Simulation summary

crystal; case; theory; remark; -1/-2 trap level above the valence band edge of amorphous InGaZn4O7 [eV]
near-interfacial O_i defect in an a-Al2O3/a-InGaZn4O7 stack; amorphous Al2O3 layer, 5.4 Å away from interface 2, bonded to 1 oxygen when the charge is +2 and to 4 aluminum when it is -2; HISS; "one site in one model; a metastable level in HSE06; not converged with the cell's size; its depth differs with its charge; the same calculation in HSE06 missed its lab check"; 1.49